At the r2SCAN+SOC level, a (100) slab of Ag3Sn (about 7 Å thick, with copper in place of the outermost silver) shows an E_vac − EF of 4.5 eV.